Computed values

argutite (germanium(IV) oxide), Tc_Ge center, charge 0, spin 3/2, about D2h symmetry, nucleus: O with 2 Ge at 1.86 Å and 1 Tc at 1.98 Å, 1.98 Å from the atom with the most spin, mean of 2 alike by r2SCAN on HSE06 geometries (remark: in a test radical the isotropic part was over 25% off the all-electron value) => isotropic ¹⁷O hyperfine coupling a -1.04 MHz, axial ¹⁷O hyperfine coupling b (A∥ = a + 2b) -2.58 MHz
beta-gallium sesquioxide, Be_Ga-H_i, charge +1, spin 1/2, on the Ga site with 4 O at a mean 1.84 Å, about C1 symmetry, nucleus: O with 3 Ga at 1.87 to 1.99 Å, 2.41 Å from the atom with the most spin by r2SCAN on HSE06 geometries (remark: in a test radical the isotropic part was over 25% off the all-electron value) => isotropic ¹⁷O hyperfine coupling a -56.5 MHz, axial ¹⁷O hyperfine coupling b (A∥ = a + 2b) -41.7 MHz
ordered Hf0.5Zr0.5O2 (Pc), N_O-Sr_Hf, polar orthorhombic phase, Hf and Zr in alternate (001) planes, charge 0, spin 1/2, on the O site with 2 Hf and 1 Zr at a mean 2.11 Å, about C1 symmetry, nucleus: O with 2 Zr at 2.06 to 2.18 Å and 1 Hf at 2.13 Å, 2.68 Å from the atom with the most spin by hybrid DFT (HSE06) => isotropic ¹⁷O hyperfine coupling a -10.8 MHz, axial ¹⁷O hyperfine coupling b (A∥ = a + 2b) -4.81 MHz, quadrupole coupling eQVzz/h of ¹⁷O 2.32 MHz, field-gradient asymmetry η 0.33, net spin on the atom (in its Voronoi cell) 0.027 electrons, net s spin on the atom (in its PAW sphere) 0.001 electrons
monoclinic hafnium(IV) oxide, Ba_Hf-Li_i, charge 0, spin 1/2, about C1 symmetry, nucleus: O with 1 Li at 1.96 Å, 2 Hf at 2.00 to 2.09 Å, 1 O at 2.06 Å and 1 Ba at 2.51 Å, 2.06 Å from the atom with the most spin by DD-PBE0 on HSE06 geometries (remark: this charge is never the stable one) => isotropic ¹⁷O hyperfine coupling a -66.7 MHz, axial ¹⁷O hyperfine coupling b (A∥ = a + 2b) -61.2 MHz, quadrupole coupling eQVzz/h of ¹⁷O -4.80 MHz, net spin on the atom (in its Voronoi cell) 0.360 electrons
monoclinic zirconium(IV) oxide, W_Zr center, charge -1, spin 3/2, about C1 symmetry, nucleus: O with 3 Zr at 2.14 to 2.25 Å and 1 W at 2.15 Å, 2.15 Å from the atom with the most spin by PBEsol on HSE06 geometries => isotropic ¹⁷O hyperfine coupling a 1.41 MHz, axial ¹⁷O hyperfine coupling b (A∥ = a + 2b) 1.23 MHz, quadrupole coupling eQVzz/h of ¹⁷O -1.82 MHz, net spin on the atom (in its Voronoi cell) 0.080 electrons
α-Al2O3 (R-3c), interstitial Mo, charge +2, spin 1, about S6 symmetry, nucleus: O with 4 Al at 1.86 to 1.99 Å, 3.3 Å from the atom with the most spin, mean of 6 alike by DD-PBE0 on HSE06 geometries => isotropic ¹⁷O hyperfine coupling a 0.47 MHz, axial ¹⁷O hyperfine coupling b (A∥ = a + 2b) -0.23 MHz, quadrupole coupling eQVzz/h of ¹⁷O 2.38 MHz, net spin on the atom (in its Voronoi cell) 0.001 electrons
carbon (C) (Fd-3m), O_C-O_C, charge -1, spin 1/2, about Cs symmetry, nucleus: O with 2 C at 1.37 Å, part of the defect, 2.61 Å from the atom with the most spin by hybrid DFT (HSE06) => isotropic ¹⁷O hyperfine coupling a 6.77 MHz, axial ¹⁷O hyperfine coupling b (A∥ = a + 2b) -4.61 MHz, quadrupole coupling eQVzz/h of ¹⁷O -13.6 MHz, field-gradient asymmetry η 0.53, net spin on the atom (in its Voronoi cell) 0.020 electrons, net p spin on the atom (in its PAW sphere) 0.020 electrons
rutile (titanium(IV) oxide), Pd_Ti center, charge +1, spin 1/2, about C1 symmetry, nucleus: O with 3 Ti at 1.92 to 2.05 Å, 2.76 Å from the atom with the most spin, mean of 2 alike by hybrid DFT (HSE06) (remark: a lower, rearranged state exists) => isotropic ¹⁷O hyperfine coupling a -2.90 MHz, axial ¹⁷O hyperfine coupling b (A∥ = a + 2b) -3.51 MHz, quadrupole coupling eQVzz/h of ¹⁷O 1.56 MHz, field-gradient asymmetry η 0.77, net spin on the atom (in its Voronoi cell) 0.018 electrons, net p spin on the atom (in its PAW sphere) 0.017 electrons
bixbyite diindium trioxide, Hg_In center, charge 0, spin 1/2, on the In site with 6 O at a mean 2.19 Å, about C2 symmetry, nucleus: O with 3 In at 2.17 to 2.22 Å and 1 Hg at 2.25 Å, 2.81 Å from the atom with the most spin, mean of 2 alike by DD-PBE0 on HSE06 geometries => isotropic ¹⁷O hyperfine coupling a -31.3 MHz, axial ¹⁷O hyperfine coupling b (A∥ = a + 2b) -27.4 MHz, quadrupole coupling eQVzz/h of ¹⁷O -2.30 MHz, net spin on the atom (in its Voronoi cell) 0.165 electrons
cubic yttrium sesquioxide (Ia-3), Ge_Y-Zr_Y, charge +1, spin 1/2, on the Y site with 6 O at a mean 2.28 Å and the Y site with 6 O at a mean 2.28 Å, about C1 symmetry, nucleus: O with 1 Ge at 1.90 Å and 3 Y at 2.37 to 2.52 Å, 1.9 Å from the atom with the most spin by PBEsol on HSE06 geometries (remark: this charge is never the stable one) => isotropic ¹⁷O hyperfine coupling a -78.9 MHz, axial ¹⁷O hyperfine coupling b (A∥ = a + 2b) -18.4 MHz, quadrupole coupling eQVzz/h of ¹⁷O -4.48 MHz, net spin on the atom (in its Voronoi cell) 0.123 electrons
hafnon (hafnium(IV) silicate), Al_Si-Ti_Hf, charge +2, spin 3/2, about C1 symmetry, nucleus: O with 1 Si at 1.63 Å, 1 Hf at 2.27 Å and 1 Ti at 2.30 Å, 4.04 Å from the atom with the most spin by r2SCAN on HSE06 geometries (remark: in a test radical the isotropic part was over 25% off the all-electron value) => isotropic ¹⁷O hyperfine coupling a -28.8 MHz, axial ¹⁷O hyperfine coupling b (A∥ = a + 2b) -18.2 MHz
alpha-quartz silicon(IV) oxide, F_O-S_O, charge 0, spin 1/2, about C1 symmetry, nucleus: O with 2 Si at 1.62 to 1.64 Å, 1.64 Å from the atom with the most spin by r2SCAN on HSE06 geometries (remark: this charge is never the stable one; in a test radical the isotropic part was over 25% off the all-electron value) => isotropic ¹⁷O hyperfine coupling a -39.5 MHz, axial ¹⁷O hyperfine coupling b (A∥ = a + 2b) -10.8 MHz
MgO (Fm-3m), Li on Mg's site next to N on O's site, charge +1, spin 1/2, about C1 symmetry, nucleus: O with 1 N at 1.44 Å, 1 Li at 1.92 Å and 3 Mg at 1.99 to 2.28 Å, 1.44 Å from the atom with the most spin by DD-PBE0 on HSE06 geometries (remark: this charge is never the stable one) => isotropic ¹⁷O hyperfine coupling a -17.4 MHz, axial ¹⁷O hyperfine coupling b (A∥ = a + 2b) -26.1 MHz, quadrupole coupling eQVzz/h of ¹⁷O -13.6 MHz, net spin on the atom (in its Voronoi cell) 0.133 electrons
zirconium(IV) silicate (ZrSiO4) (I41/amd), N_O-V_O, charge +2, spin 1/2, about Cs symmetry, nucleus: O with 1 Si at 1.63 Å and 2 Zr at 2.15 to 2.21 Å, 2.97 Å from the atom with the most spin, mean of 2 alike by r2SCAN on HSE06 geometries (remark: in a test radical the isotropic part was over 25% off the all-electron value) => isotropic ¹⁷O hyperfine coupling a -1.67 MHz, axial ¹⁷O hyperfine coupling b (A∥ = a + 2b) -1.33 MHz
rutile tin(IV) oxide, Ga_Sn-N_O, charge -1, spin 1/2, about C2v symmetry, nucleus: O with 3 Sn at 2.06 to 2.08 Å, 2.97 Å from the atom with the most spin, mean of 4 alike by DD-PBE0 on HSE06 geometries => isotropic ¹⁷O hyperfine coupling a -2.41 MHz, axial ¹⁷O hyperfine coupling b (A∥ = a + 2b) -2.07 MHz, quadrupole coupling eQVzz/h of ¹⁷O 6.51 MHz, net spin on the atom (in its Voronoi cell) 0.011 electrons